DFT results

Crystal & Symmetry & Theory & Remark & Electron band mass [m_0] \\
\hline
K$_{2}$NaIrH$_{6}$ & Fm$\bar{3}$m, #225 & PBEsol & - & 0.47 \\
Sr$_{2}$AuO$_{2}$Cl & R$\bar{3}$m, #166 & TASK & - & 0.70 \\
Mg$_{2}$Zn$_{4}$S$_{3}$Te$_{3}$ & P3m1, #156 & r²SCAN & - & 0.20 \\
In3AlS6 & Cm & LDA & doubtful & 0.55 \\